When NiFe (Pm-3m) is calculated with DFT-PBE, the density of states within about 0.2 eV of the Fermi level is 1.576 states/eV per atom, the mean Fermi velocity is 2.450 10⁵ m/s, the spin polarisation near the Fermi level is -81.58 % and the largest spin moment on one atom is 2.790 μB. Experiment gives Fe0.5Ni0.5 (alloy, Fm-3m) an ordered moment of 2.54 μB (single crystal, for Fe, 300 K, disordered, neutron scattering).

We ran DFT (LDA) on BiSbTe3 (#71) (remark: doubtful: it includes the strain energy of another functional's geometry) and found that its formation energy is -0.01 eV/atom.

When yttrium scandium gallium nitride (YScGaN3) (#44) is calculated with DFT-PBEsol, the hole mass (harmonic mean over directions) is 0.437 m_e.

We ran rev-vdW-DF2 on WMo6C7 (P-6m2) (at 6 GPa) and found that its volume is 10.2 Å³/atom.